Q: What does optB88-vdW give for ScRhPt2 [P4/mmm] (+1% uniaxial deformation along [100])?
A: The electronic density of states near the Fermi level (within about 0.2 eV) is 0.904 states/eV per atom, the average Fermi velocity is 3.997 10⁵ m/s, the E_strained − E_unstrained is 0.971 meV/atom and the uniaxial stress (tension positive) is 1.966 GPa.

Q: What does r2SCAN give for Pt2Pd2Cd [Immm]?
A: The electronic density of states near the Fermi level (within about 0.2 eV) is 0.992 states/eV per atom.

Task: estimate the rev-vdW-DF2 result for CrGe [P2_13] (+0.5% (001) biaxial strain).
Answer: electronic density of states near the Fermi level (within about 0.2 eV) 0.996 states/eV per atom, spin polarization near the Fermi level 40.78 % and maximum atom-resolved spin moment 1.013 μ_B

Task: estimate the LDA result for VSn [P2_13].
Answer: electronic density of states near the Fermi level (within about 0.2 eV) 0.695 states/eV per atom and relative energy vs. the P6/mmm polymorph 131.6 meV/atom